1. 3C-SiC [F-43m], Ni substitutional on Si (NiSi), 3C polytype, charge 0, spin 1, about Cs symmetry, nucleus: Si with 4 C at 1.88 to 1.90 Å, 3.09 Å from the atom with the most spin: DFT-HSE06 (remark: the isotropic part lacks core polarization) isotropic hyperfine constant a(²⁹Si) -7.70 MHz, anisotropic HF interaction constant b for ²⁹Si (defined by A∥ = a + 2b) 0.30 MHz